Calculated properties

| compound | symmetry | case | functional | result |
|---|---|---|---|---|
| Ga2MgTe4 | P-42m | - | r²SCAN+rVV10 | bulk modulus K 35 GPa |
| iron diantimonide(010) slab | Pnnm | - | r2SCAN | vacuum work function 4.6 eV |
| Nb4CAs3 | P63/mmc | (20-23) surface | r2SCAN | surface energy per unit area 2.2 J/m^2 |
| Cu2HgSiTe4 | I-42m | temperature: 600, bands: hse06, carriers: holes, doping: 19 | AMSET without the carriers' screening of phonons (r²SCAN's bands fitted to HSE06's, with spin-orbit coupling) | S (AMSET, p = 10¹⁹ cm⁻³, T = 600 K) 337 μV K⁻¹; maximum p-type power factor at 600 K from AMSET 23.1 μW/(cm K²); doping-optimised p-type AMSET power factor along the most favourable axis at 600 K 23.2 μW/(cm K²); ratio of the maximum p-type power factor along the best axis to the worst-axis power factor at the same carrier concentration (AMSET, 600 K) 1.0; peak p-type ZT at 600 K with an assumed lattice thermal conductivity 0.81 |